Calculated properties

Crystal & Symmetry & Case & Method & Remark & Result \\
\hline
cesium tin fluoride (CsSnF3) & Pnma & (010) surface plane, 9.0 Å thick film & HISS+SOC & - & electron affinity χ 1.0 eV \\
NbSn & Cmcm & (001) surface plane, 4.4 Å thick film & DFT (PBEsol) & - & surface energy σ 1.7 J/m2 \\
ScHf3Pt2 & Pmc21 & (010) surface plane, 8.1 Å thick film & DFT (r2SCAN) & - & surface energy σ 2.1 J/m2 \\
wolframite indium tantalate & P2/c & mercury substituting for indium, 1 in every 8 substituted & r2SCAN+D3(BJ) & doubtful: it includes the strain energy of another functional's geometry & substitution energy E_sub 5.6 eV \\